Calculations on a bilayer of PtSSe (Se-Pt-S from the bottom) on GaS midway between AbbA BcA and AbbA CaB stacking (sites lettered from the bottom, anions in capitals, strained to a common lattice) with optB86b-vdW (remark: not checked against measurements; sensitive to the choice of valence shells) yield an energy relative to AbbA BcA stacking of 11.99 meV per unit cell and an interlayer spacing between the facing atomic planes of 3.234 Å.